Calculated properties

At the r2SCAN level, Zn₄Cu₅Pt (C2/m) shows a DOS at EF of 0.30 per eV per atom.

According to r2SCAN, Ti₂N₂F (I4/mmm) has a DOS at EF of 0.39 per eV per atom.

At the r2SCAN level, U2W2C3 (C2/m) shows a DOS at EF of 0.86 per eV per atom.

At the r2SCAN level, AgCu₇Pd₄ (P1̄) shows a DOS at EF of 0.31 per eV per atom.

According to r2SCAN, HfSiAs (P4/nmm) has a DOS at EF of 0.30 per eV per atom.

According to r2SCAN, In₄Mg₃Ba₂ (Cmce) has a DOS at EF of 0.52 per eV per atom.

At the r2SCAN level, Ni₄Y₂SbAs₃ (P4̄m2) shows a DOS at EF of 0.49 per eV per atom.

According to r2SCAN, BaAg2P4 (Fddd) has a DOS at EF of 0.080 per eV per atom.

At the r2SCAN level, DyPtAl (Pnma) shows a DOS at EF of 0.44 per eV per atom.

According to r2SCAN, MoSi2-type CuHf₂ (I4/mmm) has a DOS at EF of 0.47 per eV per atom.

According to r2SCAN, In₃Pt₁₂Sb (P4/mmm) has a DOS at EF of 0.55 per eV per atom.

According to r2SCAN, Ru₂FrO₈ (R3̄m) has a DOS at EF of 0.67 per eV per atom.